compound, space group, method, result
Au3Nb4, P6/mmm, r2SCAN+D3(BJ)-ATM, density of states within about 0.2 eV of the Fermi energy 0.898 states/eV per atom
Al4Ag2PtCo, P4mm, PBEsol, density of states within about 0.2 eV of the Fermi energy 0.324 states/eV per atom; spin polarization near the Fermi level -3.00 %; maximum site-projected spin moment 0.593 μ_B; E_MAE (easy axis > 0) 0.000 meV atom⁻¹; magneto-crystalline anisotropy energy (MAE) per volume (positive values favour an easy axis) -0.005 MJ/m³; μ_orb of the most magnetic element 0.020 μ_B
AlMoGe, I4mm, LDA, density of states within about 0.2 eV of the Fermi energy 0.653 states/eV per atom; average Fermi velocity 2.964 10⁵ m/s
TiP, Fm-3m, TPSS, density of states within about 0.2 eV of the Fermi energy 0.652 states/eV per atom; average Fermi velocity 5.133 10⁵ m/s